Simulation summary

Calculations on Ta2MnCo3 (R-3m) with r2SCAN yield a plasma frequency ω_p of 2.80 eV, a root-mean-square Fermi velocity of 1.85 ×10⁵ m/s, a ρλ of 13.6 ×10⁻¹⁶ Ω m², a min. plasma freq. of 2.53 eV, a plasma frequency along the direction where it is highest of 2.93 eV and a figure of merit ρλ along the optimal transport axis of 12.5 ×10⁻¹⁶ Ω m².
Calculations on Li2CuAl2 (R-3m) with r2SCAN yield a plasma frequency ω_p of 6.45 eV, a root-mean-square Fermi velocity of 11.6 ×10⁵ m/s, a ρλ of 13.9 ×10⁻¹⁶ Ω m², a min. plasma freq. of 5.83 eV, a plasma frequency along the direction where it is highest of 6.74 eV and a figure of merit ρλ along the optimal transport axis of 12.7 ×10⁻¹⁶ Ω m².
With r2SCAN, we obtain for NbCoRhIr (Pmmm) a plasma frequency ω_p of 4.17 eV, a root-mean-square Fermi velocity of 4.12 ×10⁵ m/s, a ρλ of 13.0 ×10⁻¹⁶ Ω m², a min. plasma freq. of 3.51 eV, a plasma frequency along the direction where it is highest of 4.76 eV and a figure of merit ρλ along the optimal transport axis of 9.66 ×10⁻¹⁶ Ω m².
With r2SCAN, we obtain for Ta3PtN (P21/m) a plasma frequency ω_p of 3.45 eV, a root-mean-square Fermi velocity of 3.52 ×10⁵ m/s, a ρλ of 15.5 ×10⁻¹⁶ Ω m², a min. plasma freq. of 2.41 eV, a plasma frequency along the direction where it is highest of 4.21 eV and a figure of merit ρλ along the optimal transport axis of 11.3 ×10⁻¹⁶ Ω m².
With r2SCAN, we obtain for SmCuSi (P63/mmc) a plasma frequency ω_p of 2.83 eV, a root-mean-square Fermi velocity of 3.48 ×10⁵ m/s, a ρλ of 27.7 ×10⁻¹⁶ Ω m², a min. plasma freq. of 1.46 eV, a plasma frequency along the direction where it is highest of 3.31 eV and a figure of merit ρλ along the optimal transport axis of 20.6 ×10⁻¹⁶ Ω m².
Calculations on Sc3Ru2Ag (P4/mmm) with r2SCAN yield a plasma frequency ω_p of 4.56 eV, a root-mean-square Fermi velocity of 5.50 ×10⁵ m/s, a ρλ of 14.0 ×10⁻¹⁶ Ω m², a min. plasma freq. of 3.62 eV, a plasma frequency along the direction where it is highest of 6.01 eV and a figure of merit ρλ along the optimal transport axis of 8.95 ×10⁻¹⁶ Ω m².
Calculations on Ba2Ag15Sn2 (R-3m) with r2SCAN yield a plasma frequency ω_p of 3.63 eV, a root-mean-square Fermi velocity of 5.10 ×10⁵ m/s, a ρλ of 20.6 ×10⁻¹⁶ Ω m², a min. plasma freq. of 3.34 eV, a plasma frequency along the direction where it is highest of 4.14 eV and a figure of merit ρλ along the optimal transport axis of 16.5 ×10⁻¹⁶ Ω m².
With r2SCAN, we obtain for Zr6C2O3N (C2/m) a plasma frequency ω_p of 5.77 eV, a root-mean-square Fermi velocity of 7.05 ×10⁵ m/s, a ρλ of 11.2 ×10⁻¹⁶ Ω m², a min. plasma freq. of 3.60 eV, a plasma frequency along the direction where it is highest of 6.61 eV and a figure of merit ρλ along the optimal transport axis of 8.86 ×10⁻¹⁶ Ω m².
With r2SCAN, we obtain for YAu2Si (Cmcm) a plasma frequency ω_p of 3.83 eV, a root-mean-square Fermi velocity of 5.50 ×10⁵ m/s, a ρλ of 19.8 ×10⁻¹⁶ Ω m², a min. plasma freq. of 2.94 eV, a plasma frequency along the direction where it is highest of 4.93 eV and a figure of merit ρλ along the optimal transport axis of 12.9 ×10⁻¹⁶ Ω m².
Calculations on Dy2Ni2Al (Immm) with r2SCAN yield a plasma frequency ω_p of 3.89 eV, a root-mean-square Fermi velocity of 4.39 ×10⁵ m/s, a ρλ of 15.1 ×10⁻¹⁶ Ω m², a min. plasma freq. of 2.75 eV, a plasma frequency along the direction where it is highest of 4.86 eV and a figure of merit ρλ along the optimal transport axis of 11.2 ×10⁻¹⁶ Ω m².
With r2SCAN, we obtain for MgCoGa4 (Pmma) a plasma frequency ω_p of 4.00 eV, a root-mean-square Fermi velocity of 7.08 ×10⁵ m/s, a ρλ of 22.9 ×10⁻¹⁶ Ω m², a min. plasma freq. of 3.42 eV, a plasma frequency along the direction where it is highest of 4.91 eV and a figure of merit ρλ along the optimal transport axis of 14.9 ×10⁻¹⁶ Ω m².
With r2SCAN, we obtain for LuPd5As (P4/mmm) a plasma frequency ω_p of 3.09 eV, a root-mean-square Fermi velocity of 5.07 ×10⁵ m/s, a ρλ of 29.7 ×10⁻¹⁶ Ω m², a min. plasma freq. of 2.95 eV, a plasma frequency along the direction where it is highest of 3.35 eV and a figure of merit ρλ along the optimal transport axis of 29.2 ×10⁻¹⁶ Ω m².
With r2SCAN, we obtain for Sc2ZnB6 (Pbam) a plasma frequency ω_p of 3.64 eV, a root-mean-square Fermi velocity of 5.10 ×10⁵ m/s, a ρλ of 20.5 ×10⁻¹⁶ Ω m², a min. plasma freq. of 2.34 eV, a plasma frequency along the direction where it is highest of 5.37 eV and a figure of merit ρλ along the optimal transport axis of 10.4 ×10⁻¹⁶ Ω m².
With r2SCAN, we obtain for Y4GeN3 (P6_3/mmc) a plasma frequency ω_p of 3.18 eV, a root-mean-square Fermi velocity of 6.87 ×10⁵ m/s, a ρλ of 34.6 ×10⁻¹⁶ Ω m², a min. plasma freq. of 1.30 eV, a plasma frequency along the direction where it is highest of 3.79 eV and a figure of merit ρλ along the optimal transport axis of 24.9 ×10⁻¹⁶ Ω m².
With r2SCAN, we obtain for BaCa2Ag9 (R-3m) a plasma frequency ω_p of 3.86 eV, a root-mean-square Fermi velocity of 5.88 ×10⁵ m/s, a ρλ of 22.3 ×10⁻¹⁶ Ω m², a min. plasma freq. of 3.52 eV, a plasma frequency along the direction where it is highest of 4.46 eV and a figure of merit ρλ along the optimal transport axis of 18.2 ×10⁻¹⁶ Ω m².
Calculations on Ca2Ni12As7 (P-6) with r2SCAN yield a plasma frequency ω_p of 2.54 eV, a root-mean-square Fermi velocity of 2.14 ×10⁵ m/s, a ρλ of 18.1 ×10⁻¹⁶ Ω m², a min. plasma freq. of 1.84 eV, a plasma frequency along the direction where it is highest of 3.54 eV and a figure of merit ρλ along the optimal transport axis of 10.2 ×10⁻¹⁶ Ω m².